First-principles data

formula	space group	system	functional	result
Mg2Ga2Se4S	P-3m1	(0001) surface	r2SCAN+rVV10	surface energy γ 0.13 J m⁻²
Hg6Tl	R-3	-	r2SCAN+rVV10	E_f -0.03 eV/atom